First-principles data

formula & case & functional & remark & result \\
\hline
C₂H₅ adsorbed on Ru(0001) with an Cl precoverage of 5.9 nm⁻² & 1.02 nm² surface supercell & rev-vdW-DF2 & - & q_Bader(ads) -0.16 e; work function shift upon adsorption -0.07 eV; upper end of the adsorbate's harmonic vibrational spectrum 3036 cm⁻¹ \\
CH₃CHI adsorbed on Rh(111) with an F precoverage of 9.9 nm⁻² & 1.01 nm² surface supercell & rev-vdW-DF2 & an adsorbed state may be short-lived & q_Bader(ads) 0.57 e; work function shift upon adsorption -1.26 eV; upper end of the adsorbate's harmonic vibrational spectrum 3069 cm⁻¹ \\
SiBrCl adsorbed on Sc/Si-terminated ScSi(010) (axes c < a < b) & - & rev-vdW-DF2 & some starts fell apart, so it may be short-lived & q_Bader(ads) -1.48 e; change in work function due to adsorption of one adsorbate per 1.16 nm² 0.91 eV; upper end of the adsorbate's harmonic vibrational spectrum 241 cm⁻¹ \\
BH₃ on acac-precovered Ir(111) (3.1 acac/nm²) & 1.61 nm² cell, acac: acetylacetonate & rev-vdW-DF2 & an adsorbed state may be short-lived; the layer has a lower arrangement that the search missed; the search may have missed a lower arrangement of the layer & q_Bader(ads) -0.04 e; work function shift upon adsorption 0.09 eV; upper end of the adsorbate's harmonic vibrational spectrum 1912 cm⁻¹ \\
SiH₃SiHSiH₃ adsorbed on the Ni/Si-terminated (111) surface of NiSi precovered with 1.9 Me-amd per nm² & 1.54 nm² cell, Me-amd: N,N'-dimethylacetamidinate & rev-vdW-DF2 & the layer rearranges into a higher form than its reference, and a lower one may exist; the search may have missed a lower arrangement of the layer & q_Bader(ads) -0.25 e; work function shift upon adsorption 0.02 eV; upper end of the adsorbate's harmonic vibrational spectrum 2137 cm⁻¹ \\
adsorbed CH₃CH(CH₃)NH on Al-terminated Ni₂Al₃(101̄1) & - & rev-vdW-DF2 & - & q_Bader(ads) -0.89 e; change in work function due to adsorption of one adsorbate per 1.21 nm² -0.41 eV; upper end of the adsorbate's harmonic vibrational spectrum 3274 cm⁻¹ \\
Mo((CH3)3CNH)((CH3)3CN)N adsorbed on Mo/N-terminated β-Mo2N(001) & - & rev-vdW-DF2 & - & q_Bader(ads) -1.07 e; change in work function due to adsorption of one adsorbate per 1.62 nm² -0.61 eV; upper end of the adsorbate's harmonic vibrational spectrum 3301 cm⁻¹ \\
Al(Me-amd) adsorbed on Al/Cu-terminated θ-CuAl2(101) & Me-amd: N,N'-dimethylacetamidinate & rev-vdW-DF2 & - & q_Bader(ads) -0.09 e; change in work function due to adsorption of one adsorbate per 1.41 nm² -1.07 eV; upper end of the adsorbate's harmonic vibrational spectrum 3088 cm⁻¹ \\